Calculated properties

an individual B atom on the (111) surface of Cu was studied in transition-state theory on RPBE with r²SCAN+rVV10's prefactor (remark: the same calculation in r2SCAN+rVV10 missed its lab check on barriers; only a scale, as the barrier is under 3 kT), where its hopping rate per path in the easiest direction at 100 °C equals 5.5e+11 s⁻¹, its hopping rate per path in the easiest direction at 250 °C equals 1.2e+12 s⁻¹ and its hopping rate per path in the easiest direction at 400 °C equals 1.8e+12 s⁻¹.
Within transition-state theory on r²SCAN+rVV10, a single Co adatom on Ru(0001) (remark: this method missed its lab check on barriers) is found to have a hopping rate per path in the easiest direction at 25 °C of 1.7e+09 s⁻¹, a hopping rate per path in the easiest direction at 100 °C of 7.6e+09 s⁻¹, a hopping rate per path in the easiest direction at 250 °C of 4.1e+10 s⁻¹ and a hopping rate per path in the easiest direction at 400 °C of 1e+11 s⁻¹.